First-principles data

| formula | space group | case | theory | remark | result |
|---|---|---|---|---|---|
| H2O2* → OOH* + H* on Cp-precovered Ir(111) (1.9 Cp/nm²) | - | 1.61 nm² cell | RPBE//rev-vdW-DF2 | not checked against measurements; an adsorbed state may be short-lived; the layer has a lower arrangement that the search missed | ΔEr (each adsorbed species calculated separately) -0.26 eV |
| RuAl(110) (clean surface) | - | C atom (bonded to H and 2 C, and to 2 Ru of the surface) of intact adsorbed CoCp2, coverage 1.00 per nm² | r2SCAN on r2SCAN+rVV10 geometries | partly dissociated, with a bond stretched by over 18%; may be in another magnetic state; at best metastable, as a reacted form is lower | C Bader charge (ground state) -0.27 e; final-state partial charge on C from Bader analysis, including the charge of the core hole -1.11 e; number of electrons gained by the adsorbate on core-hole formation from Bader analysis, which overestimates the charge transfer 0.91 |
| the transition state of the gas-phase protolysis Pt(MeCp)(CH3)2I + HI → Pt(MeCp)(CH3)I2 + CH4 | - | singlet path, step 1 of 2 | ωB97X-D3(BJ) | - | hydrogen–carbon distance for the bond that the reaction forms 1.39 Å; Mayer bond order of the new H–C bond made by the reaction 0.38 |
| a-InGaZnO (In:Ga:Zn = 3:2:1) | - | In atom (bonded to 5 O; 3.07 Å from the defect) at interstitial H (charge -1; as a hydroxyl; nearest metals In at 2.4 Å, Zn at 2.4 Å, In at 2.5 Å, Ga at 2.6 Å and In at 3.1 Å) | DFT-r2SCAN | such values missed their lab check, which had only other elements; a learned potential made the glass; metals trap two of the electrons, and in HSE06 such forms are almost never as stable as charge +1 | quadrupole coupling constant C_Q of ¹¹⁵In -117 MHz; asymmetry ηQ of the quadrupole coupling tensor 0.84 |
| PH3* → PH2* + H* on η2-CuAl(001) (Al/Cu-terminated, axis convention b < c < a) | - | - | rev-vdW-DF2 | - | dTS(P-H), breaking bond 1.70 Å; magnitude of the imaginary frequency at the transition state in the rigid-slab approximation 766 cm-1; transition-state net Bader charge of the adsorbate -0.71 e; change in forward activation energy on including zero-point energy -0.13 eV |
| Ti(0001) with 3.4 I/nm² on the terrace | - | etch step *TiI3 + *I → TiI4(g) (the Ti is an adatom, and takes I from the terrace), 1.19 nm² cell | rev-vdW-DF2//r2SCAN+rVV10 | not checked against measurements; a higher saddle may lie on the way; its electronic state is in doubt; other bonds change too; r2SCAN+rVV10's magnetism here may be an artefact; the reference surface isn't in its lowest form | backward barrier from the adsorbed product state 0.08 eV |
| α-quartz SiO2(0001) surface bearing 9.7 F/nm², after uptake of 0.7 HF/nm² | - | removal of one surface atom as SiF4(g), 1.44 nm² cell | rev-vdW-DF2//r2SCAN+rVV10 | not checked against measurements; a rebuilt layer, which a real surface needn't reach; an upper bound | ΔE_rem (minimum over sites found, any ligands supplied by the surface) 1.52 eV |
| a-In-Zn-O (cation ratio In:Zn = 1:3) | - | Zn atom (bonded to 4 O; 3.69 Å from the defect) at interstitial H (charge +1; as a hydroxyl; nearest metals Zn at 2.4 Å, Zn at 2.4 Å, Zn at 2.6 Å, In at 2.6 Å and In at 2.9 Å) | HSE06 on r2SCAN geometries | such values missed their lab check; a learned potential made the glass | ⁶⁷Zn C_Q 18.5 MHz |
| monoclinic HfO2 | P21/c | Lu on Hf's site next to interstitial Cu, charge +1, spin 1/2, about C1 symmetry, nucleus: Lu with 7 O at 2.14 to 2.32 Å, part of the defect, 2.99 Å from the atom with the most spin | r2SCAN on HSE06 geometries | - | ∫(ρ↑ − ρ↓) dV over the atom's Voronoi cell -0.001 electrons |
| reaction Ni(CH2CHCH2)(Cp)* → Ni(CH2CHCH2)* + (Cp)* on Al-terminated NiAl(100) | - | - | rev-vdW-DF2 | this method puts whole depositions too far uphill | ΔEr (each adsorbed species calculated separately) -1.24 eV |
| monoclinic ZrO2 | P21/c | Cd on Zr's site, charge -1, spin 1/2, about C1 symmetry, nucleus: Cd with 7 O at 2.16 to 2.48 Å, part of the defect, 2.48 Å from the atom with the most spin | PBEsol on HSE06 geometries | this charge is never the stable one | ∫(ρ↑ − ρ↓) dV over the atom's Voronoi cell 0.031 electrons |
| antipolar orthorhombic (Pbca) Hf0.5Zr0.5O2 with Ho on 6.25% of the cation sites and compensating vacancies on 1.56% of the O sites | - | stress-free, one quasi-random Hf15Zr15Ho2O63 cell | DFT (LDA) | not checked against measurements | shortest lattice parameter of the pseudocubic cell 4.984 Å; intermediate axis length of the pseudocubic unit cell 5.043 Å; pseudocubic long-axis length 5.205 Å |